According to rev-vdW-DF2, atomic H adsorbed on Ir(111) precovered with 7.8 Cl per nm² (1.03 nm² cell) (remark: the search may have missed a lower arrangement of the layer) has a shortest interfacial H–Ir bond, adsorbate H to surface Ir of 1.59 Å.